Simulation summary

| formula | symmetry | system | method | result |
|---|---|---|---|---|
| O4TiV | #119 | pressurized to 8 GPa | LAK | density of states within about 0.2 eV of the Fermi level 0.446 states/eV per atom; spin polarisation near the Fermi level 99.83 %; largest spin moment on one atom 1.016 μB |
| Ba2BiO6Ta | #123 | pressurized to 5 GPa | PET-OMat-S (machine-learned potential) | volume 15.7 Å³/atom |